Simulation summary

crystal  space group  case  method  remark  result
beta-Si$_3$N$_4$  -  As dopant on a Si site (As$_{\mathrm{Si}}$), q = -3, As relaxed off-site to a vacancy–interstitial-like geometry, no electron–phonon scattering, defect density 1e20 cm⁻³, isotropic average  HSE06 (partly with r2SCAN force constants) + T-matrix and Boltzmann transport  the same calculation in r2SCAN missed its lab check on dopants that give free carriers; this method makes the pure crystal's conductivity far too high  LTC at 300 K with the defect modelled solely by its mass difference ΔM 120 W/(m K)
α-cristobalite SiO$_2$(101) with a single-silanol density of 4.9 nm⁻²  -  band of the Si-O stretch of O bonded to Ga and Si (mixed with the Ga-O stretch of O bonded to Ga and Si; one mode per cell) at the reacting site after the step Ga-O-H* + HfCl4 → Ga-O-HfCl3* + HCl (earlier: GaMe3 binds at O-H and loses Me as CH4, then H2O replaces the grafted group's Me with OH, releasing CH4 (twice)), cell covering 1.6 square nanometres  rev-vdW-DF2  such values missed their lab check in r2SCAN+rVV10; the product may have lower forms  harmonic vibrational frequency 1055 1/cm
copper substituted for aluminum at the coincidence-site-lattice (CSL) interface of NiAl(110) and Ru(0001)  -  substitutional solute, most open Al site, 0.93 nm² of interface per solute atom, 8:15 commensurate surface cells, in-plane rotation 30°, ruthenium strained -0.2% and -2.2%  r2SCAN meta-GGA  not checked against measurements; an idealized interface, with no sites tried inside the Ru  solute binding energy relative to a substitutional site in bulk NiAl, negative if bound 0.21 eV
BPSG with an atomic ratio B:P:Si = 3:2:14 (modeled as Si$_{28}$B$_6$P$_4$O$_{75}$)  -  reaction Si-O + CH3OH → Si-OCH3 + H-O of one molecule with one Si-O bond, one bond chosen as representative, 1.61 Å long, coordination 4 O at the attacked Si and 2 Si at the leaving O, angle at that O 137°  rev-vdW-DF2 on r2SCAN+rVV10 geometries  barely checked against measurements; the glass is a bond-switching model; probably about 0.2 eV too low, to judge by coupled cluster on molecules; the highest of 2 saddles  transition-state energy relative to the gas-phase molecule and pristine glass 1.77 eV; activation energy relative to the molecule's lowest-energy state next to the bond 1.52 eV
one extra Ag atom in porous carbon-doped silicon oxide (SiCOH) with two methyl groups for each three Si  -  Fermi level at the middle of the band gap  r2SCAN meta-GGA  not checked against measurements; the glass is a bond-switching model  equilibrium charge state 1 e
a-In$_2$O$_3$  -  In atom (bonded to 5 O; 2.54 Å from the defect) at interstitial H (charge -1; as a hydroxyl; nearest metals In at 2.5 Å, In at 2.6 Å, In at 2.8 Å, In at 2.8 Å and In at 3.0 Å)  LAK on r2SCAN geometries  such values missed their lab check, which had only other elements; a learned potential made the glass; it may ionize in a larger cell; metals trap two of the electrons, and in HSE06 such forms are almost never as stable as charge +1; includes a lasting rearrangement of the glass  C_Q (e²qQ/h) of ¹¹⁵In -229 MHz
CoAl  Pm$\bar{3}$m, cubic  freestanding 1.47-nm-diameter nanowire oriented along the [111] direction, Al$_{37}$Co$_{37}$ per period, 74 atoms in total  r2SCAN on rescaled PBEsol geometries  this method missed its lab check on elements' work functions  WF 4.73 eV
a-InGaZnO$_4$ (6.9 OH/nm²)  -  reaction O-H* + SiH2Cl2 → O-SiH2Cl* + HCl (first ligand exchange), calculated in a cell of 1.16 square nanometers  transition-state theory on rev-vdW-DF2//r2SCAN+rVV10  r2SCAN+rVV10 missed its lab check on barriers; a higher saddle may lie on the way; one patch of a glass that a learned potential made  log10 of the reaction rate per free site (s⁻¹) from the gas phase at 1 Torr and 100 °C 4.4; log10 of the reaction rate per free site (s⁻¹) from the gas phase at 1 Torr and 200 °C 3.6; log10 of the reaction rate per free site (s⁻¹) from the gas phase at 1 Torr and 300 °C 3.2; log10 of the reaction rate per free site (s⁻¹) from the gas phase at 1 Torr and 400 °C 2.9; log10(k/s⁻¹) from the adsorbed state at 100 °C 5.4; log10(k/s⁻¹) from the adsorbed state at 200 °C 7.1